Simulation summary

Calculations on orthorhombic Ca₂CdAs₂ in No. 36 with r2SCAN + spin-orbit coupling yield a thermopower of the undoped material at 600 K assuming DOS-proportional scattering of -866 μV K⁻¹.

Calculations on trigonal cesium bismuth bromide (Cs₃Bi₂Br₉) in No. 164 with r2SCAN + spin-orbit coupling yield a thermopower of the undoped material at 900 K assuming DOS-proportional scattering of -744 μV K⁻¹.

Calculations on orthorhombic SrCaZnAsP in No. 36 with HSE06 + spin-orbit coupling yield a thermopower of the undoped material at 600 K assuming DOS-proportional scattering of -598 μV K⁻¹.

Calculations on orthorhombic Sr₄RhNbO₈ in No. 65 with r2SCAN + spin-orbit coupling yield a thermopower of the undoped material at 900 K assuming DOS-proportional scattering of -990 μV K⁻¹.

With HSE06 + spin-orbit coupling, we obtain for half-Heusler TaFeSb a thermopower of the undoped material at 900 K assuming DOS-proportional scattering of -752 μV K⁻¹.

With HSE06 + spin-orbit coupling, we obtain for rhombohedral Sb₂SiTe₄ in No. 166 a thermopower of the undoped material at 900 K assuming DOS-proportional scattering of 32 μV K⁻¹.

With HSE06 + spin-orbit coupling, we obtain for monoclinic AsS₂ in No. 4 a thermopower of the undoped material at 900 K assuming DOS-proportional scattering of -544 μV K⁻¹.

Calculations on orthorhombic distrontium silicide in No. 62 with r2SCAN + spin-orbit coupling (remark: The undoped crystal's own electrons and holes change the coefficient by 10 μV/K or more up to 10¹⁸ per cm³ at 600 K and up to 10¹⁹ at 900 K, and the second set's often at heavier doping and lower temperature too. Those values, of which some even have their sign reversed, hang on the gap, and on giving electrons and holes the same relaxation time. r2SCAN usually makes a gap too narrow) yield a thermopower of the undoped material at 300 K assuming DOS-proportional scattering of -964 μV K⁻¹.